Q: What does DFT (r2SCAN) give for hexagonal Ag2BC [P-6m2] (remark: doubtful: the cell and its end members may not have kept one structure)?
A: The formation energy referenced to the P63/mmc phases of AgB and AgC is -113.4 meV/atom.

Q: What does DFT (r2SCAN) give for Ag4BC3 [P-6m2] (remark: doubtful: the cell and its end members may not have kept one structure)?
A: The formation energy referenced to the P63/mmc phases of AgB and AgC is -55.09 meV/atom.